DFT results

We ran r²SCAN+rVV10 on monoclinic PtLa6Se5 in C2/m and found that its average net Bader charge per La atom is 1.58 e, its average net Bader charge per Pt atom is -2.11 e and its average net Bader charge per Se atom is -1.47 e. We ran r2SCAN on orthorhombic Sn2Pd5Y in Immm and found that its average net Bader charge per Y atom is 1.78 e, its average net Bader charge per Pd atom is -0.62 e and its average net Bader charge per Sn atom is 0.66 e. When orthorhombic SnZnMg2F8 in Cmmm is calculated with r2SCAN, the average net Bader charge per Mg atom is 1.80 e, the average net Bader charge per Zn atom is 1.52 e, the average net Bader charge per Sn atom is 1.69 e and the average net Bader charge per F atom is -0.85 e. When orthorhombic BiCo5Sc12 in Immm is calculated with r2SCAN, the average net Bader charge per Co atom is -2.26 e and the average net Bader charge per Bi atom is -2.06 e. We ran r²SCAN+rVV10 on tetragonal Pb2FrF5 in I4/mmm and found that its average net Bader charge per Fr atom is 0.93 e, its average net Bader charge per Pb atom is 1.56 e and its average net Bader charge per F atom is -0.81 e. We ran r²SCAN+rVV10 on monoclinic CsIBr4 in C2/c and found that its average net Bader charge per Cs atom is 0.86 e, its average net Bader charge per I atom is 0.81 e and its average net Bader charge per Br atom is -0.42 e. When triclinic MnTl2RbI6 in P1 is calculated with r²SCAN+U+rVV10, the average net Bader charge per Rb atom is 0.83 e, the average net Bader charge per Tl atom is 0.63 e, the average net Bader charge per Mn atom is 1.19 e and the average net Bader charge per I atom is -0.55 e. We ran r2SCAN on hexagonal LaRb2F6 in P-62m and found that its average net Bader charge per Rb atom is 0.91 e, its average net Bader charge per La atom is 2.37 e and its average net Bader charge per F atom is -0.70 e.